First-principles data

Crystal  Symmetry  Method  Result
KTeI$_3$  P1  r2SCAN+rVV10  average Bader volume of K 23.9 Å^3; average Bader volume of Te 33.1 Å^3; average Bader volume of I 52.0 Å^3
La$_4$N$_2$SeS$_2$  C2/m  r2SCAN+rVV10  average Bader volume of La 22.5 Å^3; average Bader volume of N 16.0 Å^3; average Bader volume of Se 32.5 Å^3; average Bader volume of S 34.6 Å^3
VMnPd$_{14}$  P4/mmm  r2SCAN  average Bader volume of V 9.9 Å^3; average Bader volume of Mn 10.5 Å^3; average Bader volume of Pd 15.4 Å^3
Sr8Ir2In  C2/m  r2SCAN  average Bader volume of Sr 26.9 Å^3; average Bader volume of Ir 56.1 Å^3; average Bader volume of In 72.4 Å^3